DFT results

With DFT (r2SCAN), we obtain for Ga substituting for Sn in stannite Cu2CdSnSe4 in I-42m (1 in 4) an energy of substitution of -0.59 eV.